1. amorphous SiO2 surface model (OH coverage = 4.1 nm⁻²), band of the O-H stretch of hydrogen-bonded OH bonded to Si (the 2nd highest in wavenumber of 3 such; one mode per cell) at the reacting site after the step O-H* + SiMe3(OEt) → O-SiMe2(OEt)* + CH4, A_cell = 1.5 nm²: rev-vdW-DF2 (remark: one small patch, and a learned potential made the glass; the product may have lower forms) mean bond distance of the stretching bonds 0.995 angstrom
2. decomposition of Si3H8* to SiH3SiH2* + SiH3* on acac-covered Ni/Si-terminated NiSi(111) at 1.9 acac/nm², 1.54 nm² cell, acac: acetylacetonate: harmonic transition-state theory on optB88-vdW//rev-vdW-DF2 (remark: the same calculation in rev-vdW-DF2 missed its lab check on clean surfaces' barriers; an adsorbed state may be short-lived; the surface itself rearranges; only an estimate, as no saddle converged) decadic logarithm of the forward rate coefficient in s⁻¹ at 200 °C -0.7, decadic logarithm of the forward rate coefficient in s⁻¹ at 300 °C 1.2, decadic logarithm of the forward rate coefficient in s⁻¹ at 400 °C 2.6
3. V_O near the amorphous-Al2O3/ZnO(11-20) interface, site in the amorphous Al2O3 film, 4.2 Å off interface 2, CN = 3 (Al): DFT-r2SCAN (remark: one site in one model; shallow levels aren't counted; a lower structure may be missing) defect charge q stable over the whole ZnO bandgap 2 e
4. indium zinc oxide (amorphous, 1 In per 2 Zn), H atom (neighbours Zn at 1.65 Å (which has 3 O), In at 1.95 Å (5 O); nearest O at 2.64 and 2.67 Å) at interstitial H (charge -1; as H on metal; nearest metals Zn at 1.7 Å, In at 2.0 Å, Zn at 2.7 Å, In at 2.8 Å and Zn at 2.9 Å): DFT-r2SCAN (remark: such values missed their lab check, which had only other elements; a learned potential made the glass; usually not the lowest form at this charge; includes a lasting rearrangement of the glass) ²H quadrupole coupling constant C_Q 0.069 MHz, EFG asymmetry parameter η 0.06